First-principles data

[DFT (PBEsol)] 1T-platinum ditelluride, Pt-site Ni, 1 of 9 replaced: density of states within about 0.4 eV of the Fermi level = 0.409 states/eV per atom
[hybrid DFT (HSE06)] AlV3Zr2 [R-3m], neutral vacancy on the Al sublattice, pure-element reservoirs, 24-atom supercell (remark: doubtful: it includes the strain energy of another functional's geometry): formation energy = 3.86 eV